First-principles data

atomic hydrogen adsorbed on the Si-terminated (112) surface of tetragonal WSi2 with 14.5 preadsorbed silicon atoms per nm², lateral cell area: 1.24 nm²; rev-vdW-DF2 (remark: this method missed its lab check on clean surfaces; the surface itself rearranges; the search may have missed a lower arrangement of the layer); formation energy relative to H2(g) -0.70 eV; coverage-induced change in adsorption energy from the clean surface (positive if weaker) -0.13 eV
O_i near the interfaces of Hf0.5Zr0.5O2 with a SiO2 interlayer on Si(001), 1.5 Å into the amorphous SiO2 from interface 2, the first interface of SiO2 with Hf0.5Zr0.5O2, bonded to 1 O + 1 Si at charge 0, bonded to 2 Si at charge -2, Fermi level at the VBM of Si, against O2 molecules; r²SCAN (remark: one site in one model; not checked against measurements); formation energy of the 0 charge state 1.20 eV